DFT results

beta-germanium nitride was studied in GGA-PBEsol, where its volume equals 12.6 Å³/atom.